Calculated properties

- alpha-Al2O3 (space group R-3c), (0001) surface, thickness t = 6.5 Å: GGA-PBE (remark: doubtful: it includes the strain energy of another functional's geometry) surface energy 1.56 J m⁻²; vs observed: Al2O3 (R-3c): mean surface energy = 1 J/m² (from equilibrium with liquid nickel, sessile drop)
- HfSiO4 (space group I41/amd), (110) surface, 9.3 Å film: GGA-PBE (remark: doubtful: it includes the strain energy of another functional's geometry) surface energy 1.17 J m⁻²